When Be1 Bi1 P1 Sn1 in Cc is calculated with DFT (PBEsol), the bulk modulus is 59 GPa.
We ran rev-vdW-DF2 on Nb3 Te2 in I4/mmm and found that its bulk modulus is 64 GPa.
We ran MACE-MPA-0 (machine-learned potential) on HfTiGe2O8 in C2/m (on the lattice of HfSnGe2O8) and found that its bulk modulus is 163 GPa.
When Cu2 S2 Se2 Ti1 Zn1 in Fmm2 is calculated with DFT (PBEsol), the bulk modulus is 80 GPa.
We ran PET-MAD-S 1.6+D3(BJ) (machine-learned potential) on TiNAt in Pmmn and found that its bulk modulus is 50 GPa.
When W2Co3Cu in R-3m (on the lattice of Nb2Co3Cu) is calculated with DFT (PBEsol), the bulk modulus is 223 GPa.
When Fe1 In3 in P4₂/mnm is calculated with DFT (r2SCAN) (remark: doubtful: a missing or small moment may come from starting with too little spin, or none), the bulk modulus is 86 GPa.
When Ir6 Mn1 Ti1 in P-6m2 is calculated with DFT (r2SCAN), the bulk modulus is 288 GPa.
We ran MACE-MPA-0 (machine-learned potential) on Al1 H6 Li1 Rb2 in Fm-3m and found that its bulk modulus is 31 GPa.
When SnTe in P63/mmc is calculated with PET-MAD-S 1.6 (machine-learned potential), the bulk modulus is 38 GPa. In experiments on SnTe (cubic, Fm-3m), the bulk modulus is 43.5 GPa (300 K).
We ran DFT (r2SCAN) on Cr4 Ni2 Pd1 Pt1 in Cmmm (at 10 GPa) and found that its bulk modulus is 291 GPa.
When Ag3 Al1 Cu4 in Pmm2 is calculated with PET-OMat-S (machine-learned potential), the bulk modulus is 113 GPa.
When Hg2 K1 Pb2 Rb3 in Pm is calculated with DFT (r2SCAN), the bulk modulus is 13 GPa.
We ran SG4 on Br1 Na6 O5 P1 in F-43m and found that its bulk modulus is 40 GPa.
When Ba1 S4 Sn3 in Cmmm (with the lattice vectors of BaPb₃S₄) is calculated with DFT (r2SCAN), the bulk modulus is 45 GPa.
We ran SevenNet-l3i5 (machine-learned potential) on TiCrC in R3m and found that its bulk modulus is 153 GPa.
When Li2 Pd5 Sb1 in I4/mmm is calculated with PET-OMat-S (machine-learned potential), the bulk modulus is 98 GPa.
We ran MACE-MPA-0 (machine-learned potential) on Mg2 S1 Se4 Zn3 in R3m and found that its bulk modulus is 54 GPa.
We ran DFT (LDA) on Ca2 Cd1 O3 in P-3m1 and found that its bulk modulus is 147 GPa.
We ran PET-OMat-S (machine-learned potential) on Ge6 Pb1 Ta5 in Cmmm and found that its bulk modulus is 120 GPa.
When BiAt3 in R-3 is calculated with r²SCAN+D3(BJ), the bulk modulus is 12 GPa.
When Cd4 Hg6 S3 Se6 Te1 in Pm is calculated with MACE-MPA-0 (machine-learned potential), the bulk modulus is 40 GPa.
We ran DFT (r2SCAN) on Ba2 Ca1 O3 in P-3m1 and found that its bulk modulus is 84 GPa.
When Ca2 In9 La1 in I4/mmm (ordered I4/mmm structure with 67% unlike-atom pairs) is calculated with DFT (PBEsol), the bulk modulus is 49 GPa.
When Mo1 Se2 Te2 Zr1 in P2/m is calculated with r²SCAN+rVV10, the bulk modulus is 11 GPa.
We ran SevenNet-0+D3(BJ) (machine-learned potential) on O4 Ta1 Y1 in P2₁ and found that its bulk modulus is 159 GPa.
We ran DFT (PBEsol) on Ag1 Ba1 Te3 Y1 in Cmcm and found that its bulk modulus is 40 GPa.
We ran SevenNet-0 (machine-learned potential) on Al1 In1 Mn2 in P4/mmm and found that its bulk modulus is 64 GPa.
We ran PET-MAD-S 1.6 (machine-learned potential) on As6 Cu6 Hf2 Ta1 in P-31m and found that its bulk modulus is 120 GPa.
We ran SevenNet-0 (machine-learned potential) on S1 Se4 Sn5 in C2/m and found that its bulk modulus is 49 GPa.
We ran DFT (PBEsol) on Cs2 Ge1 Mg1 S4 in I-42m and found that its bulk modulus is 25 GPa.
We ran PET-OMAD-S (machine-learned potential) on Au1 Pd5 in P4/mmm and found that its bulk modulus is 190 GPa.